According to DFT-HSE06, scheelite-type AsBiO4 has an effective mass of electrons of 0.54 m_e.
According to SevenNet-0 (machine-learned potential), ordered Sr2Al2.5Ga0.5 (space group No. 38) has an atomic volume of 30.2 Å³ per atom.
At the CAM-B3LYP level, RbSe2Yb (space group No. 166) (remark: 4f levels left out) shows a calculated electronic band gap of 5.66 eV.
According to rVV10, Fe3SiTe2 (space group P63/mmc) has a near-Fermi-level density of states (DOS, window half-width ≈ 0.4 eV) of 0.922 states/eV per atom, a spin polarization near EF of -32.00 %, a Hill shear modulus of 21.34 GPa, an isotropic Young's modulus in the Voigt–Reuss–Hill (VRH) scheme of 55.93 GPa, a C11 of 124.0 GPa and a C12 of 64.14 GPa.
According to DFT-HSE06, Pb5Sn3 (space group No. 123) has a formation enthalpy of 0.07 eV per atom.
At the DFT-PBEsol level, Se3Sn2Zn (space group No. 139) shows a C33 of 109.1 GPa, a C44 of 2.86 GPa and a ν_VRH of 0.357.
According to DFT (LDA), MnOsSe2 (space group No. 115) has a near-Fermi-level density of states (DOS, window half-width ≈ 0.2 eV) of 0.591 states/eV per atom, a mean Fermi speed of 2.950 10⁵ m/s, a spin polarization near EF of -30.96 %, a largest single-site spin moment (m_max) of 1.959 μ_B, a magnetocrystalline anisotropy energy (MAE, easy axis positive) of -0.626 meV atom⁻¹ and a K_MCA (> 0 for an easy axis) of -5.318 MJ/m³.
According to rev-vdW-DF2, PbHg3S2Se2 (space group Pmm2) (Aem2 order) (remark: doubtful: it includes the strain energy of another functional's geometry) has a relative energy vs. Fmm2 ordering of -2.096 meV atom⁻¹.
According to PET-OMat-S (machine-learned potential), GaO3Sb (space group No. 62) has an atomic volume of 11.8 Å³ per atom.
According to DFT-r2SCAN, Nb2Se3 (space group No. 11) (applied [001]–[010] shear of +4.5%) has a near-Fermi-level density of states (DOS, window half-width ≈ 0.2 eV) of 0.465 states/eV per atom, a strain energy Es of 6.023 meV atom⁻¹ and a shearing stress (τ) of 2.063 GPa.
At the rMS-RPBEl level, FePbSn (space group No. 46) (FM ordering) (remark: doubtful: it includes the strain energy of another functional's geometry) shows a formation enthalpy of 0.13 eV per atom.
At the DFT-HSE06 level, rutile VO2 (space group P42/mnm) (+1.5% uniaxial strain along [110]) shows a largest single-site spin moment (m_max) of 1.025 μ_B.
At the r2SCAN+rVV10 level, SSn3 (space group No. 25) (remark: doubtful) shows a near-Fermi-level density of states (DOS, window half-width ≈ 0.2 eV) of 0.343 states/eV per atom and a mean Fermi speed of 7.994 10⁵ m/s.
At the TASK level, 1T-NbTe2 (-2.4% axial strain in the [11-20] direction) shows a near-Fermi-level density of states (DOS, window half-width ≈ 0.2 eV) of 0.581 states/eV per atom and a mean Fermi speed of 4.923 10⁵ m/s.
At the DFT-HSE06 level, Cd2LaRh (space group No. 63) (remark: doubtful: it includes the strain energy of another functional's geometry) shows a formation enthalpy of -0.60 eV per atom.
At the WC level, CdGeAs2 (space group P-4m2) shows a near-Fermi-level density of states (DOS, window half-width ≈ 0.2 eV) of 0.190 states/eV per atom and a mean Fermi speed of 3.863 10⁵ m/s.